First-principles data

Task: estimate the DFT (r2SCAN) result for SrMn2Ge2 in #69.
Answer: net magnetization 1.59 Bohr magnetons per atom

Task: estimate the DFT (r2SCAN) result for a (11-20) slab of BaIrSbO6 in #149 (slab thickness = 8.0 Å).
Answer: net magnetization 0.07 Bohr magnetons per atom